According to DFT (PBEsol), wurtzite ZnO alloyed with Mg at 50% of the cation sites ((0001) film at -2% biaxial strain, one quasi-random Zn24Mg24O48 cell, lowest unconstrained path found for polarization reversal in 48 formula units) (remark: not checked against measurements) has a polarization switching barrier of 57.6 meV per formula unit.
According to DFT-LDA, magnesium-doped ZrO₂ in the polar Pca2_1 phase, Mg on 3.12% of cation sites with compensating V_O on 1.56% of O sites ((111) film at +3% biaxial strain, one quasi-random Zr31MgO63 cell, uniform polarization reversal with oxygen crossing the cation planes, through Pbcm) (remark: not checked against measurements; the polar phase is strongly distorted) has a polarization switching barrier of 153.5 meV per formula unit, a relative energy of the reversed state (initial state = 0, dopants not redistributed) of 0.7 meV per formula unit and a switched charge density along c divided by two (Ps) of 77.1 μC/cm2.
According to DFT (PBEsol), polar orthorhombic (Pca21) Hf0.5Zr0.5O2 with Y on 12.5% of the cation sites and Ta on 12.5% of the cation sites (stress-free, one quasi-random Hf12Zr12Y4Ta4O64 cell, uniform polarization reversal through the tetragonal structure) (remark: not checked against measurements) has a polarization switching barrier of 41.5 meV per formula unit, a relative energy of the reversed state (initial state = 0, dopants not redistributed) of -2.9 meV per formula unit and a switched charge density along c divided by two (Ps) of 53.2 μC/cm2.
At the DFT-LDA level, polar orthorhombic (Pca21) ZrO2 with Si on 6.25% of the cation sites ((111) film at 0% biaxial strain, one quasi-random Zr30Si2O64 cell, uniform polarization reversal with the polar and spacer layers swapping roles) (remark: not checked against measurements) shows a polarization switching barrier of 11.2 meV per formula unit, a relative energy of the reversed state (initial state = 0, dopants not redistributed) of 0.0 meV per formula unit and a switched charge density along c divided by two (Ps) of 44.3 μC/cm2.
According to HSE06 on r²SCAN+rVV10 geometries, wurtzite AlN with Mg on 2.08% of the cation sites and O on 2.08% of the anion sites (stress-free, one quasi-random Al47MgN47O cell, uniform polarization reversal through the layered hexagonal structure) (remark: not checked against measurements) has a polarization switching barrier of 211.6 meV per formula unit.
At the HSE06 on r²SCAN+rVV10 geometries level, yttrium-doped ZrO₂ in the polar Pca2_1 phase, Y on 6.25% of cation sites with compensating V_O on 1.56% of O sites ((001) film at 0% biaxial strain, one quasi-random Zr30Y2O63 cell, uniform polarization reversal with oxygen crossing the cation planes, through Pbcm) (remark: not checked against measurements) shows a polarization switching barrier of 167.6 meV per formula unit.
According to DFT (PBEsol), w-Al₀.₆₇Sc₀.₃₃N:(Ca,O) with Ca substituting 8.33% of cations and O substituting 8.33% of anions (stress-free, one quasi-random Al28Sc16Ca4N44O4 cell, uniform polarization reversal through the layered hexagonal structure) (remark: not checked against measurements) has a polarization switching barrier of 67.0 meV per formula unit, a relative energy of the reversed state (initial state = 0, dopants not redistributed) of 13.0 meV per formula unit and a switched charge density along c divided by two (Ps) of 97.0 μC/cm2.
At the r²SCAN+rVV10 level, wurtzite AlN alloyed with Lu at 50% of the cation sites (stress-free, one quasi-random Al24Lu24N48 cell, lowest unconstrained path found for polarization reversal in 48 formula units) (remark: not checked against measurements) shows a polarization switching barrier of 43.7 meV per formula unit.